Simulation summary

Task: estimate the r2SCAN+rVV10 result for a neutral V vacancy in ZrTi2VN4 [F222] (32-atom cell, from the pure elements).
Answer: formation energy 1.74 eV